r²SCAN+rVV10 gives chalcopyrite MgGeAs2 a magnetic moment per atom of 0.00 μ_B/atom.
HSE06 with spin-orbit coupling predicts that HgTe [F-43m] has an E_inv (HSE06, negative for inverted bands) of -0.40 eV, an Eg (HSE06+SOC) of 0.00 eV and a topologically nontrivial band gap calculated with HSE06 of 0.00 eV.